## gaseous CF3Br, name: bromotrifluoromethane
CCSD(T)//ωB97X-D3(BJ) results
vertical ionization energy: 11.83 eV

## removal of one chlorine atom from an isolated PbCl₄ molecule to leave PbCl₃
CCSD(T)//ωB97X-D3(BJ) results
remark: not checked against measurements
bond dissociation energy at 0 K: 2.58 eV

## amorphous 1:3:2 indium-gallium-zinc oxide, O atom (bonded to 2 In, 1 Ga and 1 Zn; 3.05 Å from the defect) at interstitial H (charge -1; as H on metal; nearest metals In at 1.7 Å, Zn at 1.9 Å, Ga at 2.3 Å, Ga at 2.9 Å and In at 3.3 Å)
HSE06 on r2SCAN geometries results
remark: such values missed their lab check; a learned potential made the glass; usually not the lowest form at this charge
quadrupole coupling C_Q of ¹⁷O: 4.45 MHz

## CH₃CH₂CH₂CH₃/NiSi(111) with mixed Ni/Si termination
rev-vdW-DF2 results
remark: this method missed its lab check on binding energies
harmonic free energy of adsorption at 10 Pa (200 °C): 0.69 eV
harmonic free energy of adsorption at 10 Pa (300 °C): 0.91 eV
harmonic free energy of adsorption at 10 Pa (400 °C): 1.13 eV

## RhSi (Pnma), interstitial silicon (Siᵢ)
RPBE + defect scattering theory results
remark: not checked against measurements; only the initial slope, as a whole at.% may add far less; may not be converged with the cell's size; may depend on the cell's size
residual resistivity in the dilute limit (averaged over directions): 205 μΩ cm per at.%

## t-phase Hf₀.₅Zr₀.₅O₂ (P42/nmc) with 6.25% Mg (cation-site basis) and 3.12% compensating O vacancies (O-site basis), unstressed, disorder represented by a single Hf₁₅Zr₁₅Mg₂O₆₂ quasirandom cell
PBEsol results
remark: the same calculation in r2SCAN+rVV10 missed its lab check; the tetragonal cell is distorted, and is tetragonal only on average
mean static permittivity (at fixed strain): 43.7
lowest principal static permittivity (at fixed strain): 21.8
middle principal static permittivity (at fixed strain): 40.3
highest principal static permittivity (at fixed strain): 69.0

## monoclinic HfO₂ (P2₁/c), aluminum–fluorine defect pair (Al_Hf–Fᵢ), charge -2, on the O site with 3 Hf at 2.04 to 2.14 Å, atom: Al with 5 O at 1.83 to 2.13 Å, part of the defect
r²SCAN results
Bader charge of Al (ground state): 2.50 e

## alpha-Al₂O₃ (R3̄c), carbon–nitrogen defect pair (C_Al–N_O), charge +1, spin 1/2, about C1 symmetry, nucleus: O with 4 Al at 1.84 to 2.03 Å, 2.79 Å from the atom with the most spin
HSE06 results
remark: this charge is never the stable one
principal ¹⁷O hyperfine value (smallest in size): 0.13 MHz
principal ¹⁷O hyperfine value (middle in size): 0.20 MHz
principal ¹⁷O hyperfine value (largest in size): -11.3 MHz
core-polarization part of the isotropic ¹⁷O hyperfine coupling: 2.93 MHz

## diamond cubic Si, carbon–nitrogen defect pair (C_Si–Nᵢ), charge +1, Cs symmetry, local vibrational mode: the 5th highest of 5
r²SCAN results
isotope shift of the harmonic wavenumber (¹³C in place of ¹²C at the defect's C): -15.4 cm-1

## SiCl3 adsorbed on Ni(111)
rev-vdW-DF2 results
shortest bond from adsorbate Si to surface Ni: 2.31 Å
shortest bond from adsorbate Cl to surface Ni: 2.38 Å
longest Cl-Si bond length within the adsorbate: 2.28 Å

## α-cristobalite SiO2(101) with 4.9 single silanols per nm², C atom (in C8H21HfO4; bonded to 3 H and C; C-C 1.52 Å; one of 2 alike) of reacted Hf(OEt)4 (turned into C8H21HfO4 (with H from the slab, on O)), coverage 0.61 per nm²
r2SCAN on r2SCAN+rVV10 geometries results
remark: other products may be lower
Bader charge of C (ground state): 0.02 e
Bader charge of C (with the core hole, counting its charge): -1.10 e
adsorbate's gain of Bader electrons with the core hole (which overstates the charge transfer): 0.04
range of the initial-state C 1s shifts over the like atoms (highest less lowest): 0.10 eV

## a 6-atom Ru cluster on monolayer 1T-PtSe2, lowest form found, unreacted with the surface
PBEsol results
remark: the same calculation in r2SCAN+rVV10 missed its lab check; rests on an intact structure that is metastable against reacting with the surface
binding energy per atom against isolated adatoms (positive if bound): 1.30 eV
energy to detach one atom as an isolated adatom: 2.50 eV
energy per atom relative to the bulk metal: 2.50 eV
binding energy per atom against free atoms (positive if bound): 5.27 eV
energy to split into adsorbed clusters of 3 and 3 atoms: 4.29 eV

## amorphous InGaZnO₄ with a low mass density of 5.53 g cm⁻³, Zn atom (bonded to 4 O; 3.04 Å from the defect) at an O vacancy holding one H (charge -1; as H on metal; the missing O was bonded to 2 In and 1 Ga; nearest metals Ga at 2.0 Å, In at 2.6 Å, In at 2.9 Å, Ga at 2.9 Å and Zn at 3.3 Å)
r²SCAN results
remark: not checked against measurements; a learned potential made the glass; metals trap two of the electrons, and in HSE06 such forms are almost never as stable as charge +1; without the cell's charged background, about 0.2 eV higher per unit of positive charge; with the core hole its sign may differ
initial-state Zn 1s binding-energy shift (relative to its element's mean in the defect-free film): -0.06 eV
initial-state Zn 1s binding-energy shift (relative to the same atom without the defect): -0.08 eV

## clean Cu(111), O atom (bonded to H and C, and to Cu of the surface) of intact adsorbed iPrOH, areal coverage of 1.14 per square nanometer
r2SCAN on r2SCAN+rVV10 geometries results
Bader charge of O (ground state): -1.18 e
Bader charge of O (with the core hole, counting its charge): -1.07 e
adsorbate's gain of Bader electrons with the core hole (which overstates the charge transfer): 0.39

## InAs (F4̄3m), Mg solute atom at an In lattice site, coherent TB on (111),, ortho-twin, in the -1 charge state
PBEsol on r2SCAN geometries results
remark: not checked against measurements
segregation energy (on the site nearest the fault plane, negative if bound, from the side of the polar fault on which the guest's energy is lower): -0.005 eV

## NiBr + H⁺ + 2e⁻ channel in the electron ionization of gas-phase NiHBr
PBE0-D3(BJ)//ωB97X-D3(BJ) results
remark: not checked against measurements
thermochemical threshold energy at 0 K: 15.95 eV